Computed values

Task: estimate the r2SCAN+rVV10 result for wurtzite AlN co-doped with Zn (16.7% of cation sites) and Si (16.7% of cation sites) ((0001) film at -3% biaxial strain, one quasi-random Al32Zn8Si8N48 cell, single domain) (remark: not checked against measurements).
Answer: elastic constant C11 443 GPa, elastic constant C12 183 GPa, elastic constant C13 116 GPa, elastic constant C33 468 GPa and elastic constant C44 100 GPa

Q: What does LDA give for wurtzite GaN co-doped with Mg (16.7% of cation sites) and Ti (16.7% of cation sites) (stress-free, one quasi-random Ga32Mg8Ti8N48 cell, single domain) (remark: not checked against measurements)?
A: The elastic constant C11 is 303 GPa, the elastic constant C12 is 137 GPa, the elastic constant C13 is 115 GPa, the elastic constant C33 is 290 GPa and the elastic constant C44 is 78 GPa.

Task: estimate the LDA result for wurtzite AlN with Ca on 6.25% of the cation sites and compensating vacancies on 2.08% of the N sites (stress-free, one quasi-random Al45Ca3N47 cell, single domain) (remark: not checked against measurements).
Answer: elastic constant C11 334 GPa, elastic constant C12 128 GPa, elastic constant C13 99 GPa, elastic constant C33 285 GPa and elastic constant C44 99 GPa

Task: estimate the r2SCAN result for wurtzite AlN with Zn on 4.17% of the cation sites and Ta on 2.08% of the cation sites (stress-free, one quasi-random Al45Zn2TaN48 cell, single domain) (remark: not checked against measurements).
Answer: elastic constant C11 390 GPa, elastic constant C12 137 GPa, elastic constant C13 108 GPa, elastic constant C33 364 GPa and elastic constant C44 117 GPa

Q: What does LDA give for wurtzite-structure AlN with 33.3% of its cation sites occupied by La ((0001) film at -2% biaxial strain, one quasi-random Al32La16N48 cell, single domain) (remark: not checked against measurements)?
A: The elastic constant C11 is 215 GPa, the elastic constant C12 is 129 GPa, the elastic constant C13 is 107 GPa, the elastic constant C33 is 253 GPa and the elastic constant C44 is 39 GPa.

Q: What does HSE06 give for arsenic-substituted AlN in the wurtzite structure at an anion-site concentration of 8.33% (stress-free, Al48N44As4 cell, single domain) (remark: not checked against measurements)?
A: The elastic constant C11 is 357 GPa, the elastic constant C12 is 131 GPa, the elastic constant C13 is 95 GPa, the elastic constant C33 is 364 GPa and the elastic constant C44 is 106 GPa.

Q: What does LDA give for wurtzite-structure GaN with 33.3% of its cation sites occupied by In ((0001) film at -1% biaxial strain, one quasi-random Ga32In16N48 cell, single domain) (remark: not checked against measurements)?
A: The elastic constant C11 is 319 GPa, the elastic constant C12 is 142 GPa, the elastic constant C13 is 106 GPa, the elastic constant C33 is 355 GPa and the elastic constant C44 is 74 GPa.

Task: estimate the LDA result for wurtzite ZnO co-doped with Li (8.33% of cation sites) and Ga (8.33% of cation sites) (stress-free, one quasi-random Zn40Li4Ga4O48 cell, single domain) (remark: not checked against measurements).
Answer: elastic constant C11 206 GPa, elastic constant C12 124 GPa, elastic constant C13 107 GPa, elastic constant C33 206 GPa and elastic constant C44 38 GPa

Q: What does HSE06 give for wurtzite Al0.75Sc0.25N with Be on 4.17% of the cation sites and O on 4.17% of the anion sites (stress-free, one quasi-random Al34Sc12Be2N46O2 cell, single domain) (remark: not checked against measurements)?
A: The elastic constant C11 is 320 GPa, the elastic constant C12 is 142 GPa, the elastic constant C13 is 127 GPa, the elastic constant C33 is 239 GPa and the elastic constant C44 is 107 GPa.

Q: What does r2SCAN+rVV10 give for Ca- and Nb-codoped o-Hf0.5Zr0.5O2 (Pca2₁), Ca at 6.25% and Nb at 12.5% of the cation sublattice (stress-free, one quasi-random Hf13Zr13Nb4Ca2O64 cell, single domain, axis 1 the long one and 3 along the polarization as counted from fluorite) (remark: not checked against measurements)?
A: The elastic constant C11 is 357 GPa, the elastic constant C22 is 374 GPa, the elastic constant C33 is 359 GPa, the elastic constant C23 is 123 GPa, the elastic constant C13 is 104 GPa and the elastic constant C12 is 137 GPa.

Task: estimate the r2SCAN result for Hf-doped wurtzite Zn0.67Mg0.33O with Hf on 4.17% of cation sites and charge-compensating vacancies on 4.17% of cation sites (stress-free, one quasi-random Zn28Mg16Hf2O48 cell, single domain) (remark: not checked against measurements).
Answer: elastic constant C11 184 GPa, elastic constant C12 111 GPa, elastic constant C13 95 GPa, elastic constant C33 125 GPa and elastic constant C44 45 GPa

Task: estimate the r2SCAN+rVV10 result for phosphorus-substituted Al0.67Sc0.33N in the wurtzite structure at an anion-site concentration of 2.08% (stress-free, one quasi-random Al32Sc16PN47 cell, single domain) (remark: not checked against measurements).
Answer: elastic constant C11 307 GPa, elastic constant C12 151 GPa, elastic constant C13 128 GPa, elastic constant C33 214 GPa and elastic constant C44 100 GPa

Task: estimate the r2SCAN+rVV10 result for the polar Pca2₁ phase of Hf0.5Zr0.5O2 with 6.25 cat.% Sc and compensating vacancies on 1.56% of O sites ((001) film at -2% biaxial strain, one quasi-random Hf15Zr15Sc2O63 cell, single domain, axis 1 the long one and 3 along the polarization as counted from fluorite) (remark: not checked against measurements).
Answer: elastic constant C11 443 GPa, elastic constant C22 404 GPa, elastic constant C33 425 GPa, elastic constant C23 152 GPa, elastic constant C13 141 GPa and elastic constant C12 201 GPa

Q: What does HSE06 give for Al–Y co-doped polar o-phase Hf0.5Zr0.5O2 (Pca2_1) with Al on 3.12% and Y on 3.12% of cation sites, compensated by vacancies on 1.56% of O sites (stress-free, one quasi-random Hf15Zr15AlYO63 cell, single domain, axis 1 the long one and 3 along the polarization as counted from fluorite) (remark: not checked against measurements)?
A: The elastic constant C11 is 317 GPa, the elastic constant C22 is 395 GPa, the elastic constant C33 is 396 GPa, the elastic constant C23 is 129 GPa, the elastic constant C13 is 91 GPa and the elastic constant C12 is 124 GPa.

Q: What does PBEsol give for Be/O co-substituted wurtzite Al0.75Sc0.25N (2.08% of cation sites Be, 2.08% of anion sites O) (stress-free, one quasi-random Al35Sc12BeN47O cell, single domain) (remark: not checked against measurements)?
A: The elastic constant C11 is 305 GPa, the elastic constant C12 is 142 GPa, the elastic constant C13 is 126 GPa, the elastic constant C33 is 219 GPa and the elastic constant C44 is 98 GPa.

Task: estimate the r2SCAN+rVV10 result for polar orthorhombic (Pca21) Hf0.5Zr0.5O2 with Bi on 12.5% of the cation sites and compensating vacancies on 3.12% of the O sites (stress-free, one quasi-random Hf14Zr14Bi4O62 cell, single domain, axis 1 the long one and 3 along the polarization as counted from fluorite) (remark: not checked against measurements).
Answer: elastic constant C11 295 GPa, elastic constant C22 325 GPa, elastic constant C33 325 GPa, elastic constant C23 113 GPa, elastic constant C13 93 GPa and elastic constant C12 120 GPa